DFT results

Q: What does ωB97M-V//r2SCAN+rVV10 give for HBr over fluorinated c-In$_2$O$_3$(111) (bixbyite, 10.1 F per nm²) (intact molecule, surface coverage 0.56 nm^-2) (remark: not checked against measurements; one of several forms of this termination; at best metastable, as a reacted form is lower in r2SCAN+rVV10)?
A: The adsorption energy E$_{ads}$ (negative = exothermic) is -0.57 eV.

Task: estimate the ωB97M-V//r2SCAN+rVV10 result for OH adsorbed on bare 4H-SiC(11-20) (coverage 0.93 per nm², intact) (remark: the same calculation in r2SCAN+rVV10 missed its lab check).
Answer: adsorption energy E$_{ads}$ (negative = exothermic) -4.25 eV

Task: estimate the RPBE//rev-vdW-DF2 result for MoCl$_4$* on Mo$_3$Si(110) (Si-terminated) with 5.9 I per nm² pre-adsorbed (slab cell with a surface area of 1.35 nm²) (remark: the same calculation in rev-vdW-DF2 missed its lab check on clean surfaces).
Answer: E$_{ads}$ (negative if bound) 0.41 eV

Q: What does rev-vdW-DF2 give for Co(CH2CHCH2)(CO)3 adsorbed on Co/Si-terminated CoSi(100) precovered with 6.4 Cl per nm² (1.56 nm² cell) (remark: this method missed its lab check on clean surfaces; the surface itself rearranges; the layer rearranges into a higher form than its reference, and a lower one may exist)?
A: The E$_{ads}$ (negative if bound) is -0.64 eV.